Simulation summary

DFT-r2SCAN run on monoclinic Pb₆S₅Se (space group C2/m, no. 12) (remark: doubtful) finished: hole mass (harmonic mean over directions) = 0.128 m_e